Sn2Zn2NAs3 (No. 1); HSE06; calculated VBM–CBM gap: 0.29 eV
Mg2Cd2STe3 (Pm), Cl substituting for S, 1 in 4; HSE06 (remark: doubtful: it includes the strain energy of another functional's geometry); substitutional energy: 1.17 eV